Computed values

DFT-r2SCAN predicts that an O atom (bonded to 2 Ga and 1 Zn; 3.53 Å from the defect) at an O vacancy holding one H (charge -1; as H on metal; the missing O was bonded to 2 In and 2 Zn; nearest metals Zn at 1.8 Å, Zn at 1.9 Å, In at 2.4 Å, In at 3.1 Å and Zn at 3.5 Å) in amorphous In-Ga-Zn oxide (In:Ga:Zn = 2:1:3) (remark: not checked against measurements; a learned potential made the glass; the structure isn't a minimum in HSE06; it may ionize in a larger cell; metals trap two of the electrons, and in HSE06 such forms are almost never as stable as charge +1; without the cell's charged background, about 0.2 eV higher per unit of positive charge; with the core hole its sign may differ) has an O 1s binding energy shift without final-state effects, relative to the O average in the defect-free film of -0.38 eV and an initial-state O 1s core-level shift (CLS) from the same atom's binding energy in the pristine structure of -0.13 eV.
DD-PBE0 on HSE06 geometries predicts that the point defect Hf(C) in cubic diamond (C) (charge -1, spin 1/2, about D2d symmetry, nucleus: Hf with 12 C at 1.92 to 2.60 Å, part of the defect and with the most spin) has a net unpaired spin inside the atomic Voronoi polyhedron of 0.378 electrons.